First-principles data

| formula | symmetry | method | optical dielectric constant (real part, 633 nm) | absorptive part ε_2 of the complex permittivity for 633 nm light |
|---|---|---|---|---|
| AgCu₃Sr₂P₄ | P-4m2, no. 115 | r²SCAN | 1.7 | 4.6 |